Computed values

bare W(110), reaction [O]* + HfCp(NMe2)3 → NMe2* + [O]Hf(C5H5)(NMe2)2 (HfCp(NMe2)3 = (cyclopentadienyl)tris(dimethylamido)hafnium) at a full inhibitor layer of butanoic acid (bound by nPrCOOH → C4H7O* + O* + ½ H2; 4.0 per nm²), 1.48 nm² cell, gas at 10 Pa / transition-state theory on r²SCAN+rVV10 (remark: not checked against measurements; from a constrained structure, not a true saddle; the final products' energy is unknown; with estimated vibrations) / common logarithm of the net per-site reaction rate in s⁻¹ at 150 °C, competition from other reactions ignored -42.0 / common logarithm of the net per-site reaction rate in s⁻¹ at 250 °C, competition from other reactions ignored -35.3 / common logarithm of the net per-site reaction rate in s⁻¹ at 350 °C, competition from other reactions ignored -30.8
amorphous HfO2 with 6.7 OH per nm², reaction Ru(tmm)(CO)3 → Ru(tmm)(CO)2* + CO (Ru(tmm)(CO)3 = tricarbonyl(trimethylenemethane)ruthenium) at a full inhibitor layer of trimethoxy(propyl)silane (bound by Si(nPr)(OMe)3 + H* → SiC5H13O2* + CH4O; 2.5 per nm²), less one molecule per cell,, 1.19 nm² cell, gas at 10 Pa / transition-state theory on HSE06-D3(BJ)//r²SCAN+rVV10 (remark: not checked against measurements; one patch of a glass that a learned potential made; with estimated vibrations) / common logarithm of the net per-site reaction rate in s⁻¹ at 150 °C, competition from other reactions ignored -16.5 / common logarithm of the net per-site reaction rate in s⁻¹ at 250 °C, competition from other reactions ignored -13.4 / common logarithm of the net per-site reaction rate in s⁻¹ at 350 °C, competition from other reactions ignored -11.3
bare (111) face of copper, reaction [C6H5S]* + HfCl4 → Cl* + [C6H5S]HfCl3 at a full inhibitor layer of benzenethiol (bound by PhSH → C6H5S* + ½ H2; 5.4 per nm²), 1.48 nm² surface unit cell, gas-phase pressure of 10 Pa / transition-state theory on r²SCAN+rVV10 (remark: not checked against measurements; a higher saddle may lie on the way; an inhibitor lifts off the surface, over an unknown barrier; from a constrained structure, not a true saddle; with estimated vibrations) / common logarithm of the net per-site reaction rate in s⁻¹ at 150 °C, competition from other reactions ignored -11.9 / common logarithm of the net per-site reaction rate in s⁻¹ at 250 °C, competition from other reactions ignored -9.6 / common logarithm of the net per-site reaction rate in s⁻¹ at 350 °C, competition from other reactions ignored -8.0
amorphous Si3N4 with 4.3 NH2 and 4.3 NH per nm², carrying the product of RuO4 → RuO4* (with new covalent bonds), reaction RuO2(μ-O)2* + H2 → RuHO(OH)(μ-O)2*, 1.16 nm² surface unit cell, gas-phase pressure of 10 Pa / transition-state theory on r²SCAN+rVV10 (remark: not checked against measurements; a spin crossing wasn't calculated; its edge-sharing tetrahedra may be unusually reactive; one patch of a glass that a learned potential made; the precursor's own reaction is doubtful; the product can fall back, so it assumes a further step that takes 1 s; the slab has a lower form; with estimated vibrations) / common logarithm of the net per-site reaction rate in s⁻¹ at 150 °C, competition from other reactions ignored -10.7 / common logarithm of the net per-site reaction rate in s⁻¹ at 250 °C, competition from other reactions ignored -10.7 / common logarithm of the net per-site reaction rate in s⁻¹ at 350 °C, competition from other reactions ignored -10.7 / common logarithm of the net per-site reaction rate in s⁻¹ at 450 °C, competition from other reactions ignored -10.8
bare (0001) face of ruthenium, reaction Ru(tmm)(CO)3 → C7H5O3Ru* + H* (by C-H scission; Ru(tmm)(CO)3 = tricarbonyl(trimethylenemethane)ruthenium) at a full inhibitor layer of methanesulfonic acid (bound by MeSO3H → CH3SO3* + ½ H2; 5.7 per nm²), less one molecule per cell,, 1.57 nm² surface unit cell, gas-phase pressure of 10 Pa / transition-state theory on optB88-vdW//r²SCAN+rVV10 (remark: not checked against measurements; assumes that the H is carried off; the inhibitors move aside, over an unknown barrier; with estimated vibrations) / common logarithm of the net per-site reaction rate in s⁻¹ at 150 °C, competition from other reactions ignored -20.5 / common logarithm of the net per-site reaction rate in s⁻¹ at 250 °C, competition from other reactions ignored -16.8 / common logarithm of the net per-site reaction rate in s⁻¹ at 350 °C, competition from other reactions ignored -14.3
clean (100)-oriented TiN surface, reaction Ru(EtCp)2 → C14H17Ru* + H* (by C-H scission, on the surface's metal atoms; Ru(EtCp)2 = bis(ethylcyclopentadienyl)ruthenium) at a full inhibitor layer of butanethiol (bound by BuSH → C4H9S* + ½ H2; 5.6 per nm²), 1.78 nm² surface unit cell, gas-phase pressure of 10 Pa / transition-state theory on optB88-vdW//r²SCAN+rVV10 (remark: not checked against measurements; from a constrained structure, not a true saddle; its electronic state is in doubt; the final products' energy is unknown; the inhibitors move aside, over an unknown barrier; the reference layer relaxed to a lower form; with estimated vibrations) / common logarithm of the net per-site reaction rate in s⁻¹ at 150 °C, competition from other reactions ignored -41.9 / common logarithm of the net per-site reaction rate in s⁻¹ at 250 °C, competition from other reactions ignored -34.1 / common logarithm of the net per-site reaction rate in s⁻¹ at 350 °C, competition from other reactions ignored -28.8
methyl-terminated amorphous SiO$_2$ with residual OH (2.8 Si-CH$_3$ and 1.4 OH per nm²), a model of SiOCH, reaction O-H* + AsH3 → O-AsH2* + H2, 1.45 nm² surface unit cell, gas-phase pressure of 10 Pa / transition-state theory on optB88-vdW//r²SCAN+rVV10 (remark: r2SCAN+rVV10 missed its lab check on sticking probabilities; one patch of a glass that a learned potential made; the slab may have a lower form) / common logarithm of the net per-site reaction rate in s⁻¹ at 150 °C, competition from other reactions ignored -23.4 / common logarithm of the net per-site reaction rate in s⁻¹ at 250 °C, competition from other reactions ignored -18.8 / common logarithm of the net per-site reaction rate in s⁻¹ at 350 °C, competition from other reactions ignored -15.6 / common logarithm of the net per-site reaction rate in s⁻¹ at 450 °C, competition from other reactions ignored -13.3
amorphous Al$_2$O$_3$ surface with an OH density of 7.2 nm⁻², reaction imidazole → N2C3H3* + H* (by N-H scission), 1.11 nm² surface unit cell, gas-phase pressure of 10 Pa / transition-state theory on optB88-vdW//r²SCAN+rVV10 (remark: r2SCAN+rVV10 missed its lab check on sticking probabilities; one patch of a glass that a learned potential made; the product can fall back, so it assumes a further step that takes 1 s; the product is barely a minimum; the slab has a lower form; with estimated vibrations) / common logarithm of the net per-site reaction rate in s⁻¹ at 150 °C, competition from other reactions ignored -22.4 / common logarithm of the net per-site reaction rate in s⁻¹ at 250 °C, competition from other reactions ignored -18.4 / common logarithm of the net per-site reaction rate in s⁻¹ at 350 °C, competition from other reactions ignored -16.8 / common logarithm of the net per-site reaction rate in s⁻¹ at 450 °C, competition from other reactions ignored -16.4
bare (110) face of molybdenum, reaction Mo(NtBu)2(NMe2)2 → Mo(NtBu)(NMe2)2* + NtBu* (Mo(NtBu)2(NMe2)2 = bis(tert-butylimido)bis(dimethylamido)molybdenum) at a full inhibitor layer of butanethiol (bound by BuSH → C4H9S* + ½ H2; 5.9 per nm²), less one molecule per cell,, 1.54 nm² surface unit cell, gas-phase pressure of 10 Pa / transition-state theory on r²SCAN+rVV10 (remark: not checked against measurements; a surface atom is drawn up, over an unknown barrier; from a constrained structure, not a true saddle; its electronic state is in doubt; the final products' energy is unknown; with estimated vibrations) / common logarithm of the net per-site reaction rate in s⁻¹ at 150 °C, competition from other reactions ignored -75.8 / common logarithm of the net per-site reaction rate in s⁻¹ at 250 °C, competition from other reactions ignored -62.5 / common logarithm of the net per-site reaction rate in s⁻¹ at 350 °C, competition from other reactions ignored -53.5
amorphous MoO3 with 4.1 OH per nm² (a model of molybdenum's native oxide), reaction O-H* + MoO2(acac)2 → O-MoO(OH)(acac)2* (MoO2(acac)2 = bis(acetylacetonato)dioxomolybdenum), 1.46 nm² cell, gas at 10 Pa / transition-state theory on optB88-vdW//r²SCAN+rVV10 (remark: r2SCAN+rVV10 missed its lab check on sticking probabilities; an upper limit; from a constrained structure, not a true saddle; one patch of a glass that a learned potential made; the product can fall back, so it assumes a further step that takes 1 s; with estimated vibrations) / common logarithm of the net per-site reaction rate in s⁻¹ at 150 °C, competition from other reactions ignored -13.8 / common logarithm of the net per-site reaction rate in s⁻¹ at 250 °C, competition from other reactions ignored -11.5 / common logarithm of the net per-site reaction rate in s⁻¹ at 350 °C, competition from other reactions ignored -10.3 / common logarithm of the net per-site reaction rate in s⁻¹ at 450 °C, competition from other reactions ignored -11.1
amorphous WO$_3$ with an OH density of 4.1 nm⁻², as a model of native W oxide, reaction OH* + H2 → H* + H2O, 1.46 nm² surface unit cell, gas-phase pressure of 10 Pa / transition-state theory on ωB97M-V//r²SCAN+rVV10 (remark: r2SCAN+rVV10 missed its lab check on barriers; an upper limit; from a constrained structure, not a true saddle; one patch of a glass that a learned potential made; with estimated vibrations) / common logarithm of the net per-site reaction rate in s⁻¹ at 150 °C, competition from other reactions ignored -17.3 / common logarithm of the net per-site reaction rate in s⁻¹ at 250 °C, competition from other reactions ignored -13.2 / common logarithm of the net per-site reaction rate in s⁻¹ at 350 °C, competition from other reactions ignored -10.5 / common logarithm of the net per-site reaction rate in s⁻¹ at 450 °C, competition from other reactions ignored -8.4
bare (0001) face of cobalt, reaction MoO2Cl2 → MoO2Cl* + Cl* at a full inhibitor layer of aniline (bound by aniline → C6H6N* + ½ H2; 2.0 per nm²), less one molecule per cell,, 1.47 nm² surface unit cell, gas-phase pressure of 10 Pa / transition-state theory on optB88-vdW//r²SCAN+rVV10 (remark: not checked against measurements; from a constrained structure, not a true saddle; the product can fall back, so it assumes a further step that takes 1 s; with estimated vibrations) / common logarithm of the net per-site reaction rate in s⁻¹ at 250 °C, competition from other reactions ignored 0.3 / common logarithm of the net per-site reaction rate in s⁻¹ at 400 °C, competition from other reactions ignored 0.2 / common logarithm of the net per-site reaction rate in s⁻¹ at 550 °C, competition from other reactions ignored 0.2